Calculated properties

r2SCAN gives intermetallic Fe$_{5}$Co$_{6}$Al(001) surface [Immm] (terminated by FeCo$_{2}$Al over Fe$_{2}$Co$_{2}$) a workfunction of 4.72 eV. r2SCAN predicts that the (20$\bar{1}$) surface plane of BiAlS$_{2}$ (bismuth aluminum sulfide) [C2/c] (terminated by a half-occupied layer of Bi over S) has a workfunction of 4.59 eV. r2SCAN predicts that intermetallic Fe$_{3}$CoAl$_{4}$(104) surface [P4/mmm] (terminated by Fe$_{3}$CoAl$_{4}$ over Fe$_{3}$CoAl$_{4}$) has a workfunction of 4.59 eV. r2SCAN predicts that the (211) surface plane of LaPd$_{2}$O$_{4}$ (lanthanum palladium oxide) [I4$_{1}$/a] (terminated by O over O and LaO) has a workfunction of 4.77 eV. r2SCAN gives intermetallic Pt$_{3}$In$_{7}$(100) surface [Im$\bar{3}$m] (terminated by 2 In (out of PtIn$_{4}$) over 2 In) a workfunction of 4.23 eV. r2SCAN gives the (101) surface of D022 TaNi3 [I4/mmm] (ending in Ni over Ni and Ta) a workfunction of 4.47 eV. r2SCAN predicts that the (100) surface plane of Ca$_{3}$YTi$_{4}$O$_{12}$ (calcium yttrium titanium oxide) [Pm] (terminated by 2 O over O, CaYTi$_{2}$, O, 2 O, 2 O and O) has a workfunction of 2.91 eV. r2SCAN predicts that the (0001) surface of SnVO2 [R-3m] (ending in half a plane of Sn over O) has a workfunction of 3.69 eV. r2SCAN+rVV10 gives 4H(b)-tantalum diselenide(0001) surface (terminated by Se over Ta) a workfunction of 4.82 eV. r2SCAN gives LaMn$_{2}$Si$_{2}$B(100) surface [P4/mmm] (terminated by a half-occupied layer of MnSi$_{2}$ over LaMnB) a workfunction of 4.72 eV. r2SCAN predicts that intermetallic Sc$_{4}$PdAgZn$_{2}$(0001) surface [R$\bar{3}$m] (terminated by Sc over Zn) has a workfunction of 2.86 eV. r2SCAN+rVV10 predicts that the (201) surface of Sc4Bi3Te [Cmmm] (ending in Sc4Bi3Te over Sc4Bi3Te) has a workfunction of 3.81 eV. r2SCAN gives intermetallic Nb$_{2}$RhAl$_{3}$(10$\bar{1}$1) surface [P6$_{3}$/mmc] (terminated by Nb over NbAl) a workfunction of 4.00 eV. r2SCAN predicts that CrB-type ScGa(001) surface (terminated by ScGa over ScGa) has a workfunction of 3.72 eV. r2SCAN gives D022 VPt$_{3}$(101) surface [I4/mmm] (terminated by Pt over Pt and V) a workfunction of 5.23 eV. r2SCAN gives the (310) facet of Ga-1212 (GaCu₂PrSr₂O₇) (top layer Ga, then O) a workfunction of 3.88 eV.